Computed values

- interface of Al₀.₈₇₅In₀.₁₂₅N with In₀.₁₈₇₅Al₀.₀₆₂₅Ga₀.₇₅N (substrate: Al₀.₀₆₂₅Ga₀.₉₃₇₅N(0001)): HSE06 + SOC (remark: this method failed a lab check: barrier for holes) hole barrier from the first layer into the second -0.625 eV
- tetragonal Ca₄As₂O(001) with a cubic CaF₂(111) overlayer: r2SCAN+rVV10 with HSE06 band edges valence offset (film less substrate) -6.32 eV, conduction offset (film less substrate) 1.32 eV
- α-Al(111) deposited on cubic Th₃P₄(110), lattice match 3: r2SCAN+rVV10 with HSE06 band edges (remark: this method failed a lab check: a barrier's change between two metals on one substrate) electron barrier -0.261 eV, hole barrier 0.807 eV
- trigonal ZrTe₂(0001)/TaN(10-11) (P-6m2), lattice match 2: r2SCAN+rVV10 work of separation 1.90 J/m², shortest distance across 2.75 Å, contact potential 0.710 eV